Computed values

We ran PET-OMAD-S (machine-learned potential) on RuZrC [P$\bar{6}$2m] (remark: without LO-TO splitting) and found that its highest zone-center phonon is 445 cm⁻¹. We ran PBEsol+DMFT on CuSrLiCl$_{6}$ [P312] and found that its largest lasting moment of a d shell in the paramagnet is 0.638 μB, its largest instantaneous moment of a d shell is 0.934 μB and its mass enhancement of the quasiparticles is 1.763. When Sr2Ca4TeSe5 [C2] (+3.38% shear strain between [100] and [010]) is calculated with HSE06 (remark: without LO-TO splitting), the highest zone-center phonon is 228 cm⁻¹. When BiK$_{2}$LiBr$_{6}$ [R$\bar{3}$] (with the lattice vectors of LiK$_{2}$BiCl$_{6}$) is calculated with WC, the lowest optical phonon at the zone centre (negative if imaginary) is 11.79 cm⁻¹. We ran r²SCAN on Zn$_{3}$Hg$_{2}$S$_{4}$Se [I$\bar{4}$m2] and found that its electron effective mass is 0.11 electron masses. When InCoFeV [F$\bar{4}$3m] is calculated with r²SCAN (remark: not the ground state; doubtful), the density of states within about 0.2 eV of the Fermi level is 1.023 states/eV per atom, the mean Fermi velocity is 1.931 10⁵ m/s, the spin polarisation near the Fermi level is -41.67 %, the shear modulus (Hill average) is 40.78 GPa, the Young's modulus (Hill average) is 110.7 GPa and the elastic constant C11 is 145.0 GPa. When Ga$_{3}$ZnY [I4mm] is calculated with HSE06, the volume is 18.8 Å³ per atom. We ran PBEsol+SOC on PtMn$_{5}$ [Cmmm] (remark: doubtful: the run may have ended in a false, metastable or unconverged electronic or spin state) and found that its density of states within about 0.2 eV of the Fermi level is 1.578 states/eV per atom, its largest spin moment on one atom is 0.515 μB and its largest orbital moment on one atom, in size is 0.015 μB. When AlOsMn [P4/nmm] (uniaxial strain ∥ [100]: +2%, transverse dimensions constant) is calculated with PET-OMat-S (machine-learned potential), the lowest optical phonon at the zone centre (negative if imaginary) is 106.8 cm⁻¹. We ran PET-OMAD-S (machine-learned potential) on AuIr$_{2}$Ti [P4/mmm] and found that its volume is 14.7 Å³ per atom. When TaVN2 [P321] is calculated with PBEsol (remark: without LO-TO splitting), the highest zone-center phonon is 776 cm⁻¹. When FeNaS$_{3}$ [R$\bar{3}$] (biaxially strained by +2% in the (0001) plane) is calculated with PBEsol, the energy relative to the unstrained cell is 6.037 meV/atom and the mean in-plane stress, positive in tension is 2.558 GPa. When AgYO$_{2}$ [P6$_{3}$/mmc] (at a pressure of 12 GPa) is calculated with r²SCAN, the static dielectric constant is 9.1. We ran MACE-MPA-0 (machine-learned potential) on AlAgSiS$_{4}$ [I$\bar{4}$] and found that its elastic constant C44 is 22.29 GPa, its Poisson's ratio (Hill average) is 0.310, its longitudinal speed of sound in a polycrystal is 4.573 km/s, its transverse speed of sound in a polycrystal is 2.400 km/s and its elastic Debye temperature is 283.3 K. We ran r²SCAN on InGaAl2N4 [Amm2] (-0.5% biaxial strain in the (001) plane) and found that its calculated band gap is 2.14 eV. When CaSrRa$_{2}$Br$_{8}$ [C2/m] (under uniaxial strain of +1% in the [010] direction) is calculated with r²SCAN, the lattice constant a is 17.51 Å, the lattice constant b is 5.473 Å, the lattice constant c is 9.299 Å, the density is 4.608 g/cm³, the mean distance to the nearest neighbour is 3.165 Å and the shortest distance from Sr to its first shell of neighbours is 3.123 Å.